We ran r2SCAN on ordered FeGa0.5Al1.5 (P4mm, no. 99) and found that its incompressibility is 124 GPa.